Computed values

## ordered Sr0.8Ba0.2S [I4/mmm, No. 139]
DFT-r2SCAN results
static relative permittivity: 11.4

## pyrite PtN2
DFT-r2SCAN results
static relative permittivity: 19.2

## TiSiO4 [Cmmm, No. 65]
DFT-PBEsol results
remark: doubtful: two programs disagree under PBEsol
static relative permittivity: 128.6
experimental value: Ti0.5Si0.5O2 (alloy): static permittivity = 23 (sol-gel film calcined at 600 C, 0.5 kHz to 13 MHz, approximate)

## AlZnPS [R3m, No. 160]
DFT-PBEsol results
static relative permittivity: 9.9

## LaY2LuO6 [P3m1], -1.5% biaxial strain in the (0001) plane, other dimensions held
DFT-PBEsol results
static relative permittivity: 19.3

## Ga2AlP2As [Imm2], +3% biaxial strain in the (010) plane, other dimensions held
DFT-PBEsol results
remark: doubtful
static relative permittivity: 13.5

## In3Sc2YTeS5 [Cm, No. 8]
DFT-PBEsol results
remark: doubtful
static relative permittivity: 29.0

## GaAlSe5 [I-4, No. 82], under an applied pressure of 0.5 GPa
DFT-r2SCAN results
static relative permittivity: 22.9